Q: What does DFT-PBEsol give for MgHfAs2(10-10) (R-3m, No. 166) (film 4.4 angstroms in thickness)?
A: The work function is 4.5 eV.

Q: What does DFT-HSE06 give for Sr2PbGe2(100) (Cmmm, No. 65) (film 4.0 angstroms in thickness)?
A: The work function is 3.5 eV.

Q: What does HISS give for Mn2Ga5(100) (P4/mbm, No. 127) (film 4.3 angstroms in thickness)?
A: The work function is 4.2 eV.

Task: estimate the DFT-r2SCAN result for LaAl2C2(10-11) (P-3m1, No. 164) (film 8.2 angstroms in thickness) (remark: doubtful).
Answer: work function 2.3 eV

Q: What does DFT-PBEsol give for Pt3AuZn4(110) (P4/mmm, No. 123) (film 6.0 angstroms in thickness)?
A: The work function is 4.8 eV.

Task: estimate the DFT-HSE06 result for a slab cut parallel to the (100) plane of MoIr8 (approximately 8 Å thick, {110} in cubic notation, with platinum replacing the outermost iridium).
Answer: work function 5.1 eV

Q: What does DFT-r2SCAN give for a slab cut parallel to the (100) plane of BaZn2Sb2 (~13 Å thick, indexed on the ordered crystal's axes, outermost Zn replaced by Cd)?
A: The work function is 3.8 eV.

Task: estimate the DFT-PBEsol result for a (100) film of Ti2Pd2Ag (about 15 Å thick (on the ordered crystal's own axes), with Au for the outermost Pd).
Answer: work function 4.0 eV

Task: estimate the DFT-HSE06 result for a slab cut parallel to the (100) plane of Mg2ScSn3 (t_film ≈ 9 Å, surface ∥ parent {110}_tet, Zn replacing the outermost Mg).
Answer: work function 4.1 eV

Q: What does r2SCAN+rVV10 give for ScZr2Ni2(100) (P4/mbm, No. 127) (film 10.9 angstroms in thickness)?
A: The work function is 4.0 eV.

Task: estimate the DFT-PBEsol result for Co3Ni2(10-11) (R-3m, No. 166) (film 8.5 angstroms in thickness).
Answer: work function 4.7 eV

Q: What does DFT-PBEsol give for the (001) surface of MnRhP (Pnma) (10.5 Å film)?
A: The work function is 4.5 eV.

Task: estimate the HSE12s result for a slab cut parallel to the (010) plane of La6Ag5Al (approximately 8 Å thick, {110} in cubic notation, with gold replacing the outermost silver).
Answer: work function 3.0 eV

Task: estimate the DFT-r2SCAN result for EuRh2Ge2(100) (I4/mmm, No. 139) (film 6.2 angstroms in thickness).
Answer: work function 4.0 eV

Q: What does vdW-DF2 give for Ti2WCu(110) (P4/mmm, No. 123) (film 4.5 angstroms in thickness)?
A: The work function is 3.9 eV.

Q: What does rev-vdW-DF2 give for ScZrGe(001) (P4/nmm, No. 129) (film 22.5 angstroms in thickness)?
A: The work function is 3.4 eV.

Task: estimate the DFT-r2SCAN result for Ti3FeN(110) (Cmcm, No. 63) (film 5.7 angstroms in thickness).
Answer: work function 3.0 eV

Task: estimate the DFT-HSE06 result for MgTaRh2(110) (P4/mmm, No. 123) (film 4.3 angstroms in thickness).
Answer: work function 4.2 eV

Q: What does DFT-r2SCAN give for the (110) surface of VW (P4/nmm) (8.7 Å film)?
A: The work function is 4.9 eV.

Q: What does DFT-HSE06 give for Mg2PtSn(0001) (P6_3/mmc, No. 194) (film 8.4 angstroms in thickness)?
A: The work function is 2.7 eV.

Q: What does rMS-RPBEl give for BaLaTe2(11-20) (R-3m, No. 166) (film 7.0 angstroms in thickness)?
A: The work function is 2.4 eV.

Q: What does DFT-PBEsol give for CoPt2Cu(100) (I4/mmm, No. 139) (film 7.6 angstroms in thickness)?
A: The work function is 5.3 eV.

Q: What does DFT-HSE06 give for the (101) surface of MoCuAl4 (P4/mmm) (10.1 Å film)?
A: The work function is 4.4 eV.

Q: What does DFT (LDA) give for TiIrCoSi(110) (F-43m, No. 216) (film 10.4 angstroms in thickness) (remark: not the ground state)?
A: The work function is 4.7 eV.